With vdW-DF2, we obtain for a monoclinic Cd3HgS3Se(0 1 0) slab (Cm, monoclinic) (8.4 Å thick) a computed smallest valence-to-conduction band gap at the same k-point of 1.301 eV.
Calculations on a neutral F vacancy in trigonal SrSnF6 (P312, trigonal) (cell size N_atoms = 24) with DFT-r2SCAN (remark: doubtful) yield a maximum local spin moment of 0.150 μ_B.
With DFT-HSE06, we obtain for I replacing S (site 3 of 3) in rhombohedral TiSn3S7Se (R3m, rhombohedral) (sublattice concentration 1/14) (remark: doubtful: it includes the strain energy of another functional's geometry) a substitutional energy of 0.42 eV.
With DFT (LDA), we obtain for an orthorhombic NiSi(1 0 0) slab (Pmmn, orthorhombic) (5.9 Å thick) (remark: doubtful: it includes the strain energy of another functional's geometry) a specific surface energy of 2.08 J/m2.
With DFT-HSE06, we obtain for Sb substituting for Zn in NaZnAsO4 (I-4) (1 in 5) a computed HOMO-LUMO gap of 1.829 eV, a net μ_spin per cell of 1 μ_B and a maximum local spin moment of 0.241 μ_B.
Calculations on Zn replacing Al in hexagonal AlB2 (P6/mmm, hexagonal) (sublattice concentration 1/8) with DFT-HSE06 yield a density of states within about 0.4 eV of the Fermi energy of 0.095 states/eV per atom.
Calculations on a tetragonal In4PAs2Sb(1 0 0) slab (I-42m, tetragonal) (12.3 Å thick) with HISS (remark: doubtful) yield a work function of 4.66 eV.
With MS-B86bl, we obtain for the (100) surface of ThRh2B2C (I4/mmm) (5.8 Å film) a work function of 3.95 eV.
With r2SCAN+SOC, we obtain for a neutral Zn vacancy (site 2 of 2) in monoclinic SrPd2Zn (C2/m, monoclinic) (36-atom supercell, referenced to the pure elements) (remark: doubtful: it includes the strain energy of another functional's geometry) an E_f of 1.52 eV.
With DFT (LDA), we obtain for Pd replacing Hg in wurtz-stannite Cu2HgSiS4 (sublattice concentration 1/4) a computed largest energy gap near the Fermi level of 0.482 eV and a computed HOMO-LUMO gap of 0.000 eV.
Calculations on a neutral Sb interstitial in KCdSbCl6 (P312) (27-atom cell) with DFT-HSE06 yield a maximum atomic displacement in the host lattice of 1.712 angstrom.
With DFT-r2SCAN, we obtain for HfN (P-62m) a density of states within about 0.4 eV of the Fermi energy of 0.472 states/eV per atom.
With DFT-HSE06, we obtain for TaV3Co2 (Fmm2) a density of states within about 0.4 eV of the Fermi energy of 0.676 states/eV per atom and a mixing energy relative to Ta2Co and V2Co in the I4/mcm structure of 27.55 meV per atom.
With DFT (LDA), we obtain for a freestanding sheet of BiSbSeTe2 (remark: doubtful: it includes the strain energy of another functional's geometry) an enthalpy of formation of -0.16 eV per atom.
Calculations on the (11-20) surface of La3BiS2 (P-3m1) (8.6 Å film) with vdW-DF-C09 yield a density of states within about 0.2 eV of the Fermi energy of 0.627 states/eV per atom.
With rev-vdW-DF2, we obtain for a freestanding sheet of trigonal Ga2SeS (P-3m1, trigonal) (2-layer stack) a computed smallest valence-to-conduction band gap at the same k-point of 1.706 eV.
Calculations on Cs2SiH6 (Fm-3m) with HISS+SOC yield a computed energy band gap of 3.85 eV.
Calculations on O replacing N (site 3 of 3) in rhombohedral Ga4Al2N5P (R3, rhombohedral) (sublattice concentration 1/10) with MACE-MPA-0 (machine-learned potential) yield a substitutional energy of -2.34 eV.
Calculations on a tetragonal Hf2Ti4In2C(1 0 1) slab (I4/mmm, tetragonal) (19.6 Å thick) with DFT-r2SCAN yield a work function of 4.33 eV.
Calculations on monoclinic FePd2Ni6 (C2/m, monoclinic) with PBEsol+DMFT yield a maximum dynamically screened moment of a d shell in the paramagnetic state of 2.750 μ_B and a largest instantaneous d-shell magnetic moment of 2.911 μ_B.
With N12, we obtain for an orthorhombic La2GaAl5(0 1 0) slab (Amm2, orthorhombic) (16.5 Å thick) a computed energy band gap of 0.00 eV.
With r2SCAN-L, we obtain for MgCdZn4S2Se4 (P1) (remark: doubtful: it includes the strain energy of another functional's geometry) an enthalpy of formation of -0.91 eV per atom.
With DFT-HSE06, we obtain for a (10-10) thin film of GdPdSb (approximately 8 Å thick, with Au on the outermost Pd sites) a net magnetization of 2.45 μB per atom.
Calculations on trigonal Cu3Ru3Ir2 (P-3m1, trigonal) with vdW-DF-cx (remark: doubtful: it includes the strain energy of another functional's geometry) yield an enthalpy of formation of 0.12 eV per atom.